a free-standing (101) film of 8 cation layers cut from polar orthorhombic (Pca21) ZrO2, polar axis c, in-plane lattice relaxed, with areas as cut, with 1 × (OH⁻ added on the positive face and H⁺ added on the negative face) per 37 Å² cell | r²SCAN on r²SCAN+rVV10 geometries (remark: not checked against measurements) | surface energy per unit area (mean of both faces, relative to the crystal and free H2O at 0 K) 1.14 J/m2 | total energy referenced to the bulk monoclinic (P21/c) crystal and isolated H₂O molecules at T = 0 K 378.8 meV per cation | bulk energy of the parent phase with respect to monoclinic P21/c bulk 50.0 meV per cation
T-phase (P42/nmc) HfO₂ (001) film with 12 layers of metal ions and vacuum on both sides, indexed on a 3.6 × 3.6 × 5.2 Å cell, bare | LDA on r²SCAN+rVV10 geometries (remark: not checked against measurements) | surface energy per unit area (mean of both faces) 1.75 J/m2 | energy difference E − E_m (m: bulk monoclinic P21/c phase) 346.7 meV per cation | bulk energy of the parent phase with respect to monoclinic P21/c bulk 114.6 meV per cation | magnitude of the vacuum potential step across the slab 0.00 eV
free-standing (011) slab of polar orthorhombic (Pca21) Hf₀.₅Zr₀.₅O₂ with 4 cation layers, polar axis c, Hf and Zr in alternate planes, with 3 H2O taken up on each face and 1 × (H⁺ taken off on the positive face and H⁺ added on the negative face) per 37 Å² cell | PBEsol on r²SCAN+rVV10 geometries (remark: not checked against measurements) | surface energy per unit area (mean of both faces, relative to the crystal and free H2O at 0 K) -0.22 J/m2 | total energy referenced to the bulk monoclinic (P21/c) crystal and isolated H₂O molecules at T = 0 K -73.5 meV per cation | bulk energy of the parent phase with respect to monoclinic P21/c bulk 55.2 meV per cation | reaction energy per cell of the bare film taking up H₂O (negative when exothermic) -8.842 eV